First-principles data

AgSn (I4$_{1}$/amd, No. 141) by DFT (LDA) -> average DOS within approximately ±0.2 eV of the Fermi level 0.341 states/eV per atom, mean carrier speed at the Fermi energy 10.80 10⁵ m/s